{"compound": "ordered AlP0.4As0.6", "space_group": "#119", "method": "HSE", "energy of formation [eV/atom]": -0.67}
{"compound": "Na2HgBr3Cl", "space_group": "#38", "method": "DFT-LDA", "remark": "doubtful", "hole mass (harmonic mean over directions) [m_e]": 1.338}